Relaxed structures from a DFT study of these cases:
- an In vacancy with added 3 H near the interface of amorphous HfO2 on amorphous In2O3
- an In vacancy near the interface of amorphous HfO2 on amorphous In2O3

They can include metastable forms and reference structures, such as a clean host or a free molecule. Learned potentials proposed many of the starting structures, and made any amorphous part.

A periodic cell (H3Hf40In51O158, charge +2), relaxed in r2SCAN:
252
Lattice="11 0 0 0 11 0 0 0 26.2338" pbc="T T T"
O 10.884 9.511 0.003
Hf 7.724 8.15 0.206
Hf 5.625 5.469 0.323
O 9.532 7.171 0.27
O 5.841 9.482 0.272
O 10.984 4.577 0.407
In 1.821 5.679 0.504
O 3.921 6.426 0.521
O 1.052 0.852 0.589
In 9.83 0.251 0.657
O 7.724 0.905 0.758
O 2.706 3.686 1.008
O 2.78 9.681 1.131
In 5.715 0.36 1.395
In 0.743 2.921 1.429
In 4.304 8.289 1.358
O 3.765 1.284 1.603
O 6.526 7.18 1.629
O 8.669 9.368 1.652
O 9.884 2.016 1.932
In 10.726 8.315 1.87
O 1.505 7.21 2.029
In 7.903 2.9 2.06
O 5.603 4.603 2.113
In 2.105 0.16 2.465
O 6.087 2.022 2.663
In 4.188 3.081 2.694
O 0.969 4.738 2.933
O 0.198 10.158 3.041
O 8.191 4.717 3.233
O 5.595 10.188 3.247
O 1.327 1.951 3.327
In 7.476 9.224 3.299
O 4.303 7.467 3.366
In 6.327 6.035 3.474
In 10.142 5.373 3.663
In 2.373 6.416 3.716
O 10.007 7.477 3.748
In 10.253 1.48 3.97
O 8.226 2.016 4.111
O 3.493 4.533 4.163
O 7.088 7.652 4.502
O 2.653 10.555 4.524
In 6.319 0.961 4.584
O 4.302 2.018 4.66
In 1.582 3.597 4.661
In 4.243 9.061 4.818
O 10.407 3.476 4.889
O 7.899 10.45 4.918
In 0.744 9.545 4.994
O 2.219 8.024 5.166
In 8.167 3.724 5.372
O 6.321 5.096 5.441
O 1.269 5.572 5.586
In 8.86 7.568 5.617
O 10.701 0.452 5.709
In 4.768 3.716 5.835
O 9.209 5.559 5.814
In 3.177 0.861 6.14
O 6.659 2.456 6.219
O 5.084 10.716 6.198
O 1.819 2.588 6.481
O 10.329 8.867 6.479
O 4.544 7.938 6.621
In 8.961 10.541 6.663
In 2.596 6.741 6.874
In 10.779 4.828 6.966
In 5.924 6.357 7.21
O 7.567 7.851 7.248
O 4.074 5.178 7.253
In 0.299 1.589 7.541
O 4.194 2.316 7.489
O 9.695 3.091 7.564
O 1.856 10.926 7.653
In 5.986 1.322 7.837
In 5.645 9.299 7.994
O 7.372 10.732 8.051
O 1.448 4.963 8.224
O 10.084 0.126 8.416
O 1.535 7.67 8.379
In 2.907 3.582 8.496
O 7.19 5.129 8.63
In 0.364 9.346 8.559
O 9.945 6.019 8.748
O 5.749 7.528 9.115
O 4.696 10.957 9.053
In 8.057 7.218 9.196
In 8.572 3.522 9.298
O 1.43 2.171 9.406
In 2.673 0.373 9.63
O 6.615 2.4 9.565
O 9.563 8.818 9.632
In 1.044 6.173 9.822
O 9.994 5.032 9.893
In 8.643 10.836 9.971
O 3.937 4.13 10.205
In 5.928 4.427 10.167
H 3.689 7.357 10.205
O 1.417 9.92 10.397
O 9.372 2.035 10.625
H 5.564 6.841 10.818
O 2.972 7.089 10.807
In 5.599 0.902 10.886
O 6.832 10.249 10.866
In 0.356 2.785 11.153
O 7.918 7.385 11.213
O 3.609 1.189 11.345
O 7.602 4.377 11.443
O 1.47 4.675 11.431
O 5.495 6.124 11.497
O 0.409 7.16 11.51
In 9.664 8.312 11.787
In 1.911 8.634 11.933
In 3.508 5.287 11.977
O 9.182 10.381 12.003
H 5.738 8.722 12.149
In 8.269 2.728 12.495
O 6.691 1.37 12.577
In 7.421 6.122 12.731
O 0.992 1.554 12.802
O 10.226 3.678 12.815
In 0.059 5.549 12.942
In 3.07 2.226 13.085
O 4.502 3.74 13.113
O 5.968 8.716 13.09
In 7.277 10.406 13.115
O 0.259 9.018 13.318
O 9.383 6.857 13.435
O 3.259 9.09 13.407
In 10.388 10.889 13.579
O 3.546 6.271 13.863
O 9.293 1.61 14.036
O 1.649 3.91 14.133
O 7.301 3.563 14.328
O 6.238 6.122 14.457
O 3.705 0.972 14.593
Hf 0.183 2.635 14.602
Hf 4.569 8 14.635
O 8.877 9.453 14.588
O 0.627 6.308 14.823
In 2.297 10.383 14.759
Hf 5.447 4.179 14.877
O 6.951 0.333 15.132
Hf 10.43 7.986 15.143
O 0.58 0.531 15.196
Hf 2.397 5.491 15.451
O 6.299 8.461 15.628
Hf 8.004 2.148 15.669
O 9.754 3.605 15.677
O 1.256 8.782 15.674
O 3.612 3.865 15.877
O 3.9 9.681 16.022
Hf 4.971 0.572 16.196
O 9.069 6.468 16.168
O 3.469 7.119 16.247
O 5.935 2.531 16.289
Hf 7.096 6.84 16.469
Hf 8.09 9.998 16.469
O 9.217 0.74 16.6
O 0.98 2.478 16.569
O 5.788 5.246 16.705
O 9.965 9.081 16.882
Hf 9.393 4.735 17.277
Hf 2.376 8.507 17.322
Hf 0.174 0.822 17.421
O 1.817 5.066 17.355
O 8.103 3.181 17.512
O 6.304 10.719 17.48
O 3.674 1.12 17.598
Hf 2.624 3.141 17.65
O 7.639 8.339 17.719
O 1.466 10.349 17.898
Hf 6.317 3.933 18.072
O 0.775 7.458 18.073
O 7.667 5.595 18.281
O 4.449 3.414 18.551
O 10.649 4.474 18.747
O 8.57 10.28 18.815
O 1.534 1.681 18.93
Hf 10.112 8.611 18.907
O 10.108 1.576 19.034
O 3.225 9.038 19.146
Hf 6.619 9.655 19.128
Hf 1.262 5.828 19.33
Hf 2.959 0.14 19.372
O 5.84 7.844 19.41
O 2.164 3.894 19.622
O 3.195 6.264 19.572
O 9.061 7.254 19.879
O 4.992 10.71 19.907
Hf 0.256 2.949 20.129
O 6.154 4.464 20.11
Hf 7.162 6.411 20.227
O 10.573 9.971 20.301
Hf 8.976 0.586 20.419
Hf 4.119 3.668 20.528
Hf 4.049 7.679 20.513
O 7.232 1.807 20.576
O 0.487 7.496 20.554
O 3.703 1.699 20.765
O 7.226 10.252 21.05
O 0.315 4.94 21.15
O 1.988 10.746 21.21
O 9.606 2.494 21.341
O 8.464 5.143 21.28
Hf 5.651 0.779 21.524
O 5.49 6.644 21.514
Hf 7.482 3.493 21.835
Hf 9.924 6.55 21.828
Hf 0.892 9.116 21.755
O 1.123 2.483 21.972
O 3.221 4.719 21.979
O 7.82 7.59 21.995
O 2.797 8.077 22.038
O 5.398 2.85 22.151
O 9.329 0.141 22.38
O 10.034 8.538 22.634
O 4.286 10.945 22.735
Hf 2.496 1.077 22.819
Hf 8.064 9.569 22.887
Hf 1.341 4.461 22.996
O 0.699 6.494 23.143
O 6.485 4.789 23.199
Hf 10.248 1.792 23.293
Hf 6.489 6.815 23.375
O 6.812 0.33 23.531
O 8.233 2.799 23.534
Hf 4.466 4.397 23.614
O 6.172 8.845 23.632
O 0.831 0.606 23.807
O 3.016 2.827 23.814
O 1.183 9.055 23.829
O 9.269 6.285 23.89
O 10.782 3.67 23.986
O 4.571 6.437 23.964
Hf 2.643 7.32 24.002
O 2.501 5.234 24.505
Hf 5.045 10.318 24.537
Hf 10.485 7.891 24.68
O 8.598 9.02 24.795
O 3.148 0.436 24.871
O 3.545 8.914 24.937
O 9.379 1.144 25.042
Hf 7.444 1.776 25.11
In 9.412 4.738 25.308
O 6.917 6.562 25.404
O 4.989 3.881 25.512
O 5.492 1.136 25.59
O 1.283 7.368 25.586
Hf 1.793 10.103 25.569
In 3.542 2.252 25.879
O 7.825 3.64 26.216

A periodic cell (H3Hf40In51O158, charge +2), relaxed in r2SCAN:
252
Lattice="11 0 0 0 11 0 0 0 26.2338" pbc="T T T"
O 10.882 9.509 0.014
Hf 7.721 8.159 0.212
Hf 5.593 5.483 0.327
O 9.525 7.174 0.277
O 5.844 9.488 0.261
O 10.992 4.58 0.401
In 1.826 5.68 0.515
O 3.902 6.454 0.542
In 9.829 0.251 0.639
O 1.07 0.847 0.576
O 7.735 0.897 0.744
O 2.718 3.688 1.003
O 2.76 9.65 1.149
In 5.742 0.363 1.394
In 0.756 2.914 1.394
In 4.344 8.31 1.391
O 3.785 1.279 1.597
O 6.52 7.215 1.664
O 8.658 9.371 1.668
O 9.9 2.011 1.898
In 10.697 8.352 1.894
In 7.929 2.902 2.052
O 5.604 4.617 2.111
O 1.456 7.197 2.066
In 2.123 0.171 2.46
O 6.113 2.031 2.651
In 4.202 3.08 2.693
O 0.986 4.798 2.911
O 8.244 4.736 3.124
O 0.196 10.204 3.056
O 5.62 10.18 3.228
O 1.363 1.991 3.287
In 7.484 9.189 3.333
O 4.267 7.513 3.378
In 6.469 5.981 3.462
In 10.143 5.41 3.654
In 2.395 6.456 3.768
O 9.986 7.522 3.758
In 10.29 1.47 3.923
O 8.262 2.023 4.107
O 3.506 4.535 4.16
O 2.658 10.585 4.506
In 6.341 0.966 4.574
O 4.339 2.018 4.641
O 7.111 7.62 4.558
In 1.591 3.627 4.655
O 10.441 3.479 4.804
In 4.236 9.08 4.825
O 7.889 10.442 4.94
In 0.762 9.592 5.02
O 2.229 8.066 5.234
O 6.402 5.042 5.414
In 8.276 3.656 5.475
O 1.302 5.607 5.558
O 10.721 0.499 5.693
O 9.228 5.565 5.726
In 8.89 7.587 5.687
In 4.801 3.726 5.81
In 3.197 0.882 6.134
O 6.698 2.424 6.21
O 5.076 10.699 6.163
O 1.841 2.595 6.447
O 10.315 8.932 6.483
O 4.61 7.936 6.609
In 8.978 10.629 6.663
In 2.652 6.749 6.941
In 10.807 4.949 6.992
In 6 6.367 7.122
O 4.191 5.207 7.245
O 7.502 7.912 7.325
O 4.222 2.345 7.439
In 0.322 1.647 7.529
O 9.647 3.181 7.475
O 1.872 10.93 7.625
In 6.03 1.417 7.885
In 5.657 9.391 7.905
O 1.602 5.034 8.141
O 7.384 10.785 8.066
O 10.22 6.455 8.336
O 10.107 0.195 8.392
In 2.967 3.589 8.52
O 1.671 7.738 8.466
In 0.398 9.357 8.545
O 7.283 5.278 8.597
O 4.719 0.05 9.037
In 8.439 7.17 9.066
O 5.379 7.694 9.151
O 1.475 2.183 9.372
In 8.683 3.603 9.376
In 2.674 0.378 9.62
O 6.641 2.521 9.571
O 9.606 8.945 9.647
In 0.894 6.097 9.763
H 5.859 7.664 9.996
In 8.661 10.929 9.986
O 10.43 4.494 10.069
In 5.989 4.612 10.139
O 4.043 4.019 10.208
H 3.711 7.325 10.283
O 1.409 9.949 10.406
O 9.306 1.942 10.661
In 5.539 1.085 10.877
O 2.973 7.04 10.856
O 6.784 10.406 10.904
O 7.87 7.442 11.019
In 0.327 2.873 11.1
O 7.752 4.439 11.346
O 3.557 1.132 11.389
O 0.339 7.159 11.444
O 1.588 4.683 11.573
O 5.504 6.028 11.596
In 9.624 8.338 11.765
In 1.893 8.585 11.87
In 3.6 5.242 11.977
O 9.099 10.359 12.033
H 5.631 8.688 12.211
In 8.282 2.787 12.49
O 6.697 1.397 12.561
In 7.343 6.218 12.621
O 0.901 1.56 12.761
O 10.222 3.68 12.909
In 0.024 5.558 12.871
In 2.968 2.199 13.104
O 4.473 3.598 13.135
O 5.959 8.69 13.122
In 7.235 10.413 13.145
O 0.261 9.046 13.292
O 9.326 6.89 13.365
O 3.203 8.915 13.447
In 10.412 10.94 13.488
O 9.229 1.589 14.033
O 3.791 6.031 14.049
O 1.639 3.838 14.218
O 7.215 3.535 14.289
O 6.394 6.134 14.5
O 3.648 0.899 14.574
Hf 0.124 2.626 14.615
O 8.842 9.423 14.606
O 0.66 6.347 14.715
Hf 4.543 7.935 14.688
In 2.253 10.313 14.724
Hf 5.363 4.255 14.826
O 6.897 0.321 15.117
Hf 10.385 7.982 15.112
O 0.557 0.524 15.18
Hf 2.35 5.447 15.472
Hf 7.943 2.162 15.654
O 9.687 3.589 15.69
O 6.238 8.444 15.681
O 1.174 8.791 15.709
O 3.584 3.839 15.929
O 3.844 9.66 16.048
Hf 4.918 0.578 16.186
O 9.111 6.451 16.172
O 5.882 2.536 16.275
O 3.366 7.119 16.265
Hf 7.113 6.804 16.435
Hf 8.068 10.01 16.462
O 9.172 0.746 16.598
O 0.911 2.47 16.609
O 5.723 5.291 16.706
O 9.93 9.063 16.896
Hf 9.369 4.715 17.299
Hf 2.34 8.523 17.341
Hf 0.124 0.809 17.422
O 1.754 5.043 17.365
O 8.044 3.181 17.512
O 6.272 10.727 17.469
O 3.62 1.103 17.597
Hf 2.586 3.116 17.659
O 7.615 8.347 17.695
O 1.4 10.332 17.946
Hf 6.255 3.944 18.035
O 0.757 7.449 18.098
O 7.646 5.599 18.254
O 4.417 3.377 18.565
O 10.614 4.465 18.781
O 8.553 10.274 18.817
Hf 10.121 8.611 18.922
O 10.076 1.575 19.035
O 1.504 1.665 18.956
Hf 6.596 9.665 19.119
O 3.204 9.034 19.163
Hf 1.242 5.818 19.343
Hf 2.929 0.137 19.388
O 5.829 7.85 19.413
O 2.142 3.887 19.633
O 3.18 6.252 19.581
O 9.049 7.253 19.865
O 4.974 10.72 19.903
Hf 0.238 2.94 20.135
O 6.131 4.471 20.089
Hf 7.149 6.408 20.213
O 10.55 9.971 20.327
Hf 8.956 0.58 20.424
Hf 4.102 3.666 20.532
Hf 4.034 7.67 20.518
O 7.218 1.801 20.584
O 0.47 7.495 20.575
O 3.677 1.696 20.784
O 7.207 10.247 21.049
O 0.304 4.943 21.169
O 1.973 10.739 21.226
O 9.592 2.49 21.342
O 8.448 5.144 21.273
Hf 5.635 0.777 21.524
O 5.488 6.646 21.518
Hf 7.47 3.49 21.827
Hf 9.905 6.551 21.836
Hf 0.877 9.116 21.773
O 1.107 2.483 21.986
O 3.208 4.722 21.987
O 7.817 7.588 21.99
O 2.784 8.064 22.048
O 5.386 2.855 22.146
O 9.313 0.141 22.386
O 10.022 8.536 22.649
O 4.276 10.937 22.737
Hf 2.492 1.076 22.825
Hf 8.053 9.568 22.887
Hf 1.329 4.461 23.005
O 6.48 4.786 23.201
O 0.671 6.49 23.174
Hf 10.245 1.79 23.286
Hf 6.5 6.807 23.382
O 6.801 0.323 23.527
O 8.225 2.792 23.52
Hf 4.46 4.4 23.614
O 6.169 8.837 23.635
O 0.826 0.596 23.807
O 3.014 2.827 23.822
O 1.174 9.045 23.843
O 9.233 6.286 23.895
O 10.771 3.667 23.995
O 4.574 6.437 23.975
Hf 2.644 7.32 24.015
O 2.498 5.237 24.512
Hf 5.046 10.317 24.536
Hf 10.477 7.883 24.691
O 8.593 9.025 24.803
O 3.15 0.431 24.877
O 3.542 8.914 24.939
O 9.38 1.144 25.032
Hf 7.446 1.778 25.103
In 9.405 4.737 25.31
O 6.9 6.57 25.427
O 4.985 3.892 25.515
O 5.496 1.141 25.586
O 1.282 7.369 25.606
Hf 1.796 10.096 25.574
In 3.555 2.248 25.879
O 7.835 3.623 26.2

A periodic cell (H3Hf40In51O158, charge +2), relaxed in r2SCAN:
252
Lattice="11 0 0 0 11 0 0 0 26.2338" pbc="T T T"
O 10.885 9.5 0.009
Hf 7.725 8.159 0.2
Hf 5.571 5.479 0.317
O 9.527 7.176 0.28
O 5.845 9.488 0.251
O 10.993 4.581 0.397
In 1.831 5.677 0.496
In 9.828 0.239 0.634
O 1.069 0.838 0.571
O 3.896 6.463 0.557
O 7.73 0.892 0.745
O 2.713 3.684 1
O 2.754 9.629 1.149
In 5.737 0.361 1.384
In 0.752 2.905 1.377
In 4.361 8.317 1.412
O 3.779 1.272 1.589
O 6.513 7.247 1.681
O 8.651 9.372 1.663
O 9.896 2.007 1.882
In 10.681 8.351 1.891
In 7.922 2.893 2.041
O 5.591 4.619 2.102
O 1.429 7.172 2.07
In 2.116 0.163 2.448
O 6.1 2.03 2.644
In 4.187 3.079 2.685
O 0.97 4.809 2.912
O 8.232 4.731 3.11
O 0.187 10.202 3.053
O 5.598 10.164 3.208
O 1.358 1.994 3.276
In 7.459 9.161 3.317
O 4.25 7.513 3.397
In 6.463 5.974 3.453
In 10.123 5.416 3.649
In 2.384 6.459 3.781
O 9.957 7.525 3.755
In 10.283 1.461 3.903
O 8.253 2.014 4.093
O 3.486 4.534 4.156
O 2.644 10.583 4.497
In 6.322 0.957 4.558
O 4.321 2.017 4.63
O 7.088 7.608 4.57
In 1.571 3.629 4.651
O 10.425 3.476 4.774
In 4.22 9.08 4.84
O 7.865 10.432 4.916
In 0.75 9.602 5.025
O 2.212 8.07 5.252
O 6.388 5.032 5.4
In 8.266 3.644 5.464
O 1.278 5.609 5.56
O 10.695 0.5 5.681
O 9.212 5.559 5.718
In 8.872 7.583 5.694
In 4.78 3.727 5.802
In 3.177 0.887 6.124
O 6.679 2.418 6.186
O 5.056 10.699 6.154
O 1.816 2.598 6.439
O 10.293 8.936 6.482
O 4.59 7.941 6.641
In 8.944 10.635 6.643
In 10.781 4.958 7.002
In 2.63 6.756 6.961
In 5.996 6.371 7.084
O 4.183 5.216 7.242
O 7.483 7.916 7.326
O 4.2 2.358 7.427
O 9.616 3.178 7.444
In 0.3 1.64 7.519
O 1.843 10.928 7.596
In 6.008 1.415 7.859
In 5.634 9.396 7.93
O 7.357 10.789 8.046
O 1.591 5.048 8.133
O 10.167 6.461 8.346
O 10.072 0.19 8.377
In 2.952 3.596 8.523
O 1.633 7.74 8.491
In 0.331 9.343 8.529
O 7.256 5.295 8.579
O 4.68 0.074 9.013
In 8.379 7.18 9.094
O 5.401 7.748 9.227
O 1.458 2.186 9.355
In 8.656 3.588 9.354
O 6.611 2.557 9.527
In 2.64 0.378 9.594
O 9.548 8.951 9.682
In 0.849 6.078 9.762
O 10.437 4.439 10.006
In 8.636 10.932 9.992
In 5.966 4.655 10.122
H 5.844 7.818 10.091
O 4.024 4.037 10.215
H 3.697 7.377 10.375
O 1.317 9.996 10.361
O 9.282 1.925 10.651
In 5.49 1.174 10.841
O 6.73 10.49 10.835
O 2.947 7.071 10.922
In 0.31 2.854 11.101
O 7.81 7.406 11.062
O 7.759 4.424 11.297
O 3.517 1.131 11.375
O 0.243 7.143 11.418
O 1.565 4.699 11.567
O 5.511 5.957 11.679
In 9.526 8.328 11.815
In 1.74 8.603 11.792
In 3.575 5.256 12.01
O 8.954 10.344 12.091
O 6.628 1.457 12.548
In 8.259 2.783 12.467
In 7.368 6.117 12.662
O 0.887 1.573 12.768
O 10.205 3.683 12.88
In 0.012 5.555 12.889
H 4.012 9.355 13.01
In 2.945 2.202 13.096
In 7.024 10.433 13.09
O 4.44 3.6 13.154
O 0.173 9.024 13.273
O 3.086 9.079 13.316
O 9.298 6.846 13.399
O 5.527 9.075 13.37
In 10.267 10.888 13.572
O 9.203 1.628 14.017
O 3.841 6.032 14.096
O 1.619 3.865 14.231
O 7.208 3.663 14.262
O 3.634 0.941 14.594
Hf 0.119 2.622 14.602
O 6.383 6.305 14.552
O 0.68 6.379 14.687
O 8.837 9.379 14.662
Hf 5.329 4.338 14.823
Hf 4.757 7.936 14.809
In 2.253 10.378 14.818
O 6.905 0.361 15.126
Hf 10.423 8.011 15.142
O 0.504 0.511 15.162
Hf 2.352 5.493 15.491
Hf 7.922 2.219 15.621
O 9.697 3.627 15.661
O 1.242 8.759 15.653
O 3.582 3.879 15.937
O 6.311 8.467 15.936
O 3.893 9.667 16.017
Hf 4.942 0.584 16.177
O 9.213 6.49 16.241
O 5.885 2.579 16.254
O 3.373 7.117 16.325
Hf 7.216 6.821 16.538
Hf 8.091 10.063 16.484
O 9.148 0.821 16.567
O 0.902 2.428 16.6
O 5.773 5.324 16.712
O 10.062 9.318 16.889
Hf 9.417 4.694 17.308
Hf 0.103 0.753 17.408
O 1.701 5.037 17.359
Hf 2.317 8.495 17.361
O 8.056 3.195 17.495
O 6.261 10.706 17.477
O 3.673 1.142 17.604
Hf 2.571 3.113 17.653
O 7.89 8.337 17.811
O 1.544 10.39 17.827
Hf 6.26 3.95 18.024
O 0.69 7.474 18.108
O 7.688 5.586 18.276
O 4.406 3.429 18.548
O 10.616 4.434 18.815
Hf 9.955 8.6 18.828
O 8.503 10.377 18.801
O 1.511 1.651 18.948
O 10.092 1.555 19.037
Hf 6.593 9.66 19.127
O 3.196 9.023 19.168
Hf 2.945 0.134 19.357
Hf 1.222 5.817 19.364
O 5.855 7.816 19.358
O 2.14 3.88 19.632
O 3.164 6.251 19.567
O 9.085 7.174 19.918
O 4.977 10.693 19.91
Hf 0.253 2.911 20.14
O 6.141 4.455 20.09
Hf 7.163 6.389 20.233
O 10.525 9.9 20.242
Hf 8.953 0.589 20.422
Hf 4.102 3.659 20.523
Hf 4.045 7.657 20.5
O 7.216 1.788 20.59
O 0.524 7.417 20.632
O 3.694 1.689 20.765
O 7.207 10.226 21.051
O 0.308 4.902 21.194
O 1.955 10.736 21.201
O 9.596 2.471 21.346
O 8.444 5.117 21.304
Hf 5.633 0.765 21.527
O 5.495 6.647 21.516
Hf 0.867 9.091 21.724
Hf 7.464 3.472 21.838
Hf 9.921 6.516 21.839
O 1.111 2.453 21.994
O 3.212 4.711 21.988
O 7.814 7.578 21.997
O 2.806 8.053 22.037
O 5.383 2.842 22.155
O 9.342 0.107 22.37
O 10.03 8.511 22.635
O 4.272 10.918 22.73
Hf 2.485 1.047 22.82
Hf 8.063 9.547 22.877
Hf 1.337 4.43 23.02
O 6.479 4.77 23.213
O 0.67 6.452 23.213
Hf 10.248 1.764 23.287
Hf 6.505 6.792 23.387
O 6.802 0.313 23.514
O 8.235 2.778 23.524
Hf 4.462 4.381 23.612
O 6.181 8.821 23.648
O 0.831 0.578 23.824
O 3.006 2.809 23.818
O 1.177 9.028 23.813
O 9.224 6.275 23.905
O 10.779 3.635 24.01
O 4.581 6.419 23.984
Hf 2.65 7.31 23.994
O 2.508 5.224 24.521
Hf 5.048 10.302 24.53
Hf 10.485 7.868 24.681
O 8.606 9.016 24.796
O 3.152 0.411 24.876
O 3.544 8.902 24.923
O 9.372 1.11 25.023
Hf 7.445 1.761 25.098
In 9.404 4.716 25.301
O 6.897 6.562 25.441
O 4.975 3.881 25.521
O 5.494 1.133 25.575
O 1.299 7.384 25.607
Hf 1.796 10.067 25.556
In 3.545 2.233 25.872
O 7.838 3.603 26.192

A periodic cell (H3Hf40In51O158, charge +2), relaxed in r2SCAN:
252
Lattice="11 0 0 0 11 0 0 0 26.2338" pbc="T T T"
O 10.881 9.507 0.01
Hf 7.723 8.156 0.207
Hf 5.601 5.471 0.329
O 9.528 7.175 0.278
O 5.841 9.484 0.262
O 10.994 4.585 0.406
In 1.835 5.677 0.496
O 3.911 6.443 0.549
In 9.828 0.248 0.638
O 1.069 0.846 0.575
O 7.732 0.898 0.747
O 2.719 3.684 1.002
O 2.752 9.643 1.144
In 5.742 0.359 1.395
In 0.757 2.911 1.386
In 4.34 8.307 1.381
O 3.787 1.275 1.597
O 6.53 7.212 1.666
O 8.658 9.374 1.665
O 9.901 2.011 1.894
In 10.698 8.352 1.886
In 7.928 2.9 2.053
O 5.613 4.61 2.115
O 1.455 7.186 2.059
In 2.122 0.169 2.452
O 6.114 2.026 2.654
In 4.204 3.078 2.693
O 0.992 4.809 2.915
O 8.249 4.732 3.13
O 0.198 10.203 3.054
O 5.625 10.183 3.237
O 1.367 1.996 3.282
In 7.488 9.189 3.333
O 4.269 7.52 3.374
In 6.477 5.982 3.46
In 10.146 5.416 3.653
In 2.404 6.458 3.766
O 9.992 7.527 3.755
In 10.295 1.471 3.919
O 8.266 2.022 4.109
O 3.51 4.537 4.159
O 2.662 10.591 4.506
In 6.347 0.968 4.578
O 4.346 2.022 4.645
O 7.118 7.62 4.559
In 1.594 3.631 4.653
O 10.445 3.482 4.793
In 4.241 9.087 4.821
O 7.893 10.439 4.946
In 0.768 9.597 5.018
O 2.236 8.071 5.232
O 6.411 5.046 5.413
In 8.284 3.662 5.47
O 1.31 5.612 5.561
O 10.729 0.506 5.692
O 9.238 5.572 5.728
In 8.899 7.595 5.686
In 4.807 3.732 5.809
In 3.202 0.89 6.135
O 6.707 2.43 6.212
O 5.08 10.706 6.168
O 1.848 2.603 6.444
O 10.325 8.94 6.484
O 4.619 7.945 6.61
In 8.986 10.635 6.665
In 2.662 6.759 6.941
In 10.817 4.966 6.999
In 6.014 6.377 7.114
O 4.205 5.218 7.243
O 7.511 7.924 7.325
O 4.227 2.356 7.443
In 0.33 1.66 7.528
O 9.658 3.196 7.472
O 1.88 10.943 7.632
In 6.037 1.431 7.891
In 5.661 9.403 7.904
O 1.617 5.053 8.144
O 7.391 10.796 8.075
O 10.233 6.477 8.339
O 10.116 0.208 8.39
In 2.985 3.609 8.528
O 1.691 7.756 8.471
In 0.41 9.371 8.549
O 7.294 5.295 8.597
O 4.727 0.064 9.046
In 8.448 7.187 9.069
O 5.397 7.718 9.164
O 1.488 2.204 9.37
In 8.695 3.621 9.371
In 2.679 0.397 9.624
O 6.645 2.534 9.579
O 9.614 8.962 9.646
In 0.915 6.12 9.767
H 5.886 7.706 10.005
In 8.669 10.945 9.985
O 10.45 4.514 10.055
In 6.003 4.636 10.146
O 4.054 4.061 10.213
H 3.746 7.356 10.306
O 1.412 9.972 10.415
O 9.322 1.957 10.652
In 5.539 1.099 10.88
O 3.005 7.074 10.878
O 6.789 10.421 10.925
O 7.881 7.466 11.025
In 0.345 2.905 11.095
O 7.778 4.457 11.332
O 3.561 1.163 11.392
O 0.364 7.186 11.444
O 1.611 4.713 11.578
O 5.534 6.04 11.623
In 9.644 8.357 11.764
In 1.911 8.614 11.884
In 3.623 5.277 11.999
O 9.109 10.377 12.027
H 5.604 8.673 12.285
O 6.725 1.39 12.549
In 8.302 2.801 12.474
In 7.381 6.229 12.63
O 0.91 1.591 12.753
O 10.236 3.706 12.895
In 0.049 5.582 12.88
In 2.971 2.228 13.113
O 4.469 3.628 13.144
O 5.96 8.692 13.184
In 7.256 10.405 13.165
O 0.259 9.078 13.294
O 9.359 6.913 13.364
In 10.446 10.99 13.439
O 3.207 8.953 13.463
O 9.24 1.611 14.022
O 3.874 6.058 14.108
O 7.188 3.512 14.239
O 1.639 3.866 14.229
O 6.547 6.083 14.541
O 3.641 0.931 14.585
Hf 0.121 2.654 14.623
O 8.808 9.423 14.602
O 0.693 6.388 14.702
Hf 5.37 4.302 14.83
Hf 4.524 8.014 14.77
In 2.253 10.341 14.758
O 6.89 0.35 15.118
Hf 10.408 8.03 15.107
O 0.55 0.546 15.166
Hf 2.365 5.48 15.492
Hf 7.94 2.193 15.643
O 9.673 3.636 15.661
O 1.206 8.785 15.698
O 6.235 8.44 15.764
O 3.582 3.865 15.939
O 3.861 9.688 16.044
Hf 4.916 0.612 16.189
O 9.176 6.509 16.216
O 5.887 2.572 16.278
O 3.352 7.148 16.31
Hf 7.148 6.823 16.462
Hf 8.071 10.051 16.458
O 9.152 0.798 16.584
O 0.879 2.478 16.618
O 5.719 5.332 16.717
O 10.002 9.255 16.853
Hf 9.389 4.734 17.3
Hf 0.109 0.788 17.409
O 1.719 5.063 17.36
Hf 2.276 8.512 17.385
O 8.046 3.214 17.497
O 6.246 10.701 17.453
O 3.638 1.149 17.605
Hf 2.568 3.135 17.662
O 7.788 8.356 17.746
O 1.487 10.387 17.881
Hf 6.249 3.967 18.027
O 0.668 7.482 18.127
O 7.656 5.609 18.253
O 4.402 3.422 18.561
O 10.604 4.459 18.799
Hf 9.932 8.615 18.819
O 8.497 10.357 18.799
O 10.081 1.562 19.038
O 1.5 1.674 18.951
Hf 6.575 9.671 19.115
O 3.185 9.045 19.181
Hf 2.925 0.149 19.374
Hf 1.206 5.829 19.372
O 5.835 7.838 19.373
O 2.13 3.899 19.638
O 3.146 6.278 19.557
O 9.057 7.199 19.896
O 4.97 10.726 19.897
Hf 0.235 2.93 20.14
O 6.132 4.465 20.089
Hf 7.145 6.4 20.221
O 10.508 9.901 20.246
Hf 8.944 0.59 20.422
Hf 4.093 3.664 20.532
Hf 4.03 7.67 20.505
O 7.21 1.796 20.589
O 0.504 7.42 20.645
O 3.671 1.698 20.783
O 7.195 10.236 21.048
O 0.289 4.909 21.194
O 1.936 10.748 21.208
O 9.584 2.48 21.346
O 8.434 5.13 21.29
Hf 5.628 0.774 21.527
O 5.482 6.651 21.51
Hf 0.851 9.099 21.728
Hf 7.459 3.483 21.836
Hf 9.904 6.528 21.841
O 1.097 2.465 21.994
O 3.202 4.723 21.988
O 7.806 7.585 21.994
O 2.789 8.067 22.039
O 5.378 2.849 22.151
O 9.334 0.116 22.371
O 10.018 8.52 22.639
O 4.265 10.924 22.729
Hf 2.479 1.06 22.821
Hf 8.052 9.555 22.879
Hf 1.327 4.44 23.02
O 6.469 4.78 23.207
O 0.663 6.461 23.212
Hf 10.24 1.776 23.287
Hf 6.489 6.803 23.38
O 6.795 0.323 23.517
O 8.225 2.788 23.526
Hf 4.452 4.394 23.617
O 6.17 8.833 23.641
O 0.824 0.591 23.829
O 3.001 2.82 23.819
O 1.167 9.039 23.817
O 9.224 6.279 23.903
O 10.771 3.644 24.012
O 4.565 6.434 23.967
Hf 2.639 7.319 23.994
O 2.501 5.23 24.522
Hf 5.042 10.312 24.531
Hf 10.478 7.875 24.682
O 8.595 9.018 24.796
O 3.15 0.423 24.875
O 3.537 8.909 24.93
O 9.368 1.123 25.026
Hf 7.44 1.772 25.103
In 9.405 4.729 25.311
O 6.893 6.57 25.426
O 4.982 3.883 25.518
O 5.494 1.133 25.585
O 1.292 7.385 25.607
Hf 1.788 10.084 25.555
In 3.55 2.239 25.877
O 7.831 3.621 26.202
